Computed values

[r2SCAN on r2SCAN+rVV10 geometries] freestanding (001) film of orthorhombic TiO₂ (brookite, space group Pbca) with a thickness of 6 cation layers, indices based on a 9.2 × 5.4 × 5.1 Å unit cell, bare surfaces (remark: not checked against measurements; these methods wrongly put other TiO2 phases below rutile): ΔE vs. bulk rutile (P42/mnm) = 269.2 meV per cation, E_rel of the parent bulk (ref. bulk rutile, P42/mnm) = -28.7 meV per cation